Simulation summary

Calculations on lutetium monotelluride [F-43m] with DFT (PBEsol) yield a formation energy from the elements of -0.6 eV per atom.

With DFT-LDA, we obtain for ordered Sn0.125Si0.875C [P3m1] (remark: doubtful: it includes the strain energy of another functional's geometry) a formation energy from the elements of 0.0 eV per atom.

Calculations on ZrMoC2 [P4/mmm] with DFT (r2SCAN) yield a formation energy from the elements of -0.4 eV per atom.

With PET-OMat-S (machine-learned potential), we obtain for GdInPb [P63/mmc] a formation energy from the elements of -0.3 eV per atom.

With MACE-MPA-0 (machine-learned potential), we obtain for HfTi2GeO8 [Pmm2] a formation energy from the elements of -2.9 eV per atom.

With DFT (PBEsol), we obtain for SrAl2TiO6 [R32] a formation energy from the elements of -2.9 eV per atom.

Calculations on HfWS3Se [P3m1] with DFT-LDA (remark: doubtful: it includes the strain energy of another functional's geometry) yield a formation energy from the elements of -1.2 eV per atom.

With DFT (PBE), we obtain for In4AlP5 [I-4] a formation energy from the elements of -0.3 eV per atom.

Calculations on SrSiSb [R3] with DFT (r2SCAN) (remark: doubtful: it includes the strain energy of another functional's geometry) yield a formation energy from the elements of -0.4 eV per atom.

With r²SCAN+rVV10, we obtain for ordered CdS0.25Se0.25Te0.5 [Pmm2] a formation energy from the elements of -0.5 eV per atom.

Calculations on YZnPb [Imma] with DFT (PBEsol) yield a formation energy from the elements of -0.3 eV per atom.

Calculations on khatyrkite (Al2Cu) with PBE+D3(BJ) (remark: doubtful: it includes the strain energy of another functional's geometry) yield a formation energy from the elements of -0.1 eV per atom. In the lab, it shows a formation enthalpy of -40.2 kJ/mol (θ).